Simulation summary

ZrO2 (P42/nmc), (100) surface, 9.0 Å film by DFT (PBEsol) → ionization potential 5.16 eV
CaSrF₄ (R3̄m), (112̄0)-oriented surface, 7.9 Å thick layer by DFT (PBEsol) → ionization potential 6.66 eV